First-principles data

Q: What does r²SCAN give for orthorhombic Cs1 H1 O7 Si3 (#19)?
A: The m_h* along c is 11 mₑ and the hole effective mass along the a axis is 35 mₑ.

Task: estimate the r2SCAN+U+rVV10 result for monoclinic Cs2 I6 K1 V1 (#12).
Answer: effective mass of holes in the b direction 0.79 mₑ, m_h* along c 2.0 mₑ and effective hole mass m_h along the reciprocal axis a* 39 mₑ

Q: What does r2SCAN+rVV10 give for C19H38O7 (P1)?
A: The effective mass of holes in a direction inclined at 12° to [11̄0] is 4.6 mₑ and the effective mass of holes in a direction inclined at 2° to [110] is 8.1 mₑ.

Q: What does r2SCAN+rVV10 give for AgMg2GaSe4 (I-42m)?
A: The effective hole mass parallel to the ab plane is 1.9 mₑ and the m_h* along c is 2.3 mₑ.

Q: What does r²SCAN give for triclinic Ag1 F5 Zn1 (#2)?
A: The effective mass of holes in a direction inclined at 8° to [101̄] is 2.0 mₑ, the effective hole mass at 16 degrees from the direction perpendicular to the a–c plane is 2.9 mₑ and the effective mass of holes in a direction inclined at 23° to [11̄1] is 14 mₑ.

Q: What does r²SCAN give for Ag6Ge2O7 (P21)?
A: The effective mass of holes in the b direction is 5.4 mₑ, the hole effective mass at 2° from the normal to the bc plane is 6.1 mₑ and the hole effective mass m_h* at 2° from [001] is 30 mₑ.

Q: What does r2SCAN+U+rVV10 give for monoclinic Br5 Ca1 Mn1 Tl1 (#15)?
A: The hole effective mass at 8° from the normal to the bc plane is 2.6 mₑ, the effective mass of holes in the b direction is 6.6 mₑ and the hole effective mass m_h* at 8° from [001] is 18 mₑ.

Q: What does r2SCAN+U give for hexagonal silver cobaltite (#194)?
A: The effective hole mass parallel to the ab plane is 3.3 mₑ and the m_h* along c is 3.6 mₑ.

Q: What does r²SCAN give for trigonal Ce1 Mg1 O6 Te1 (#163)?
A: The effective hole mass parallel to the ab plane is 4.0 mₑ and the m_h* along c is 2.7 mₑ.

Task: estimate the r2SCAN+rVV10 result for monoclinic Cl8 Hg2 Os1 (#12).
Answer: hole effective mass at 8° from the normal to the bc plane 2.2 mₑ, hole effective mass m_h* at 8° from [001] 6.4 mₑ and effective mass of holes in the b direction 10 mₑ

Q: What does r2SCAN+rVV10 give for monoclinic As1 In3 P2 (#9)?
A: The m_h* (7° from c*) is 0.40 mₑ, the hole effective mass m_h* at 7° from [100] is 0.50 mₑ and the effective mass of holes in the b direction is 0.53 mₑ.

Task: estimate the r2SCAN+U result for triclinic Fe1 O8 W2 Y1 (#2).
Answer: hole effective mass perpendicular to the ac plane 4.2 mₑ, hole effective mass at 19° from the normal to the bc plane 15 mₑ and hole effective mass m_h* at 18° from [001] 33 mₑ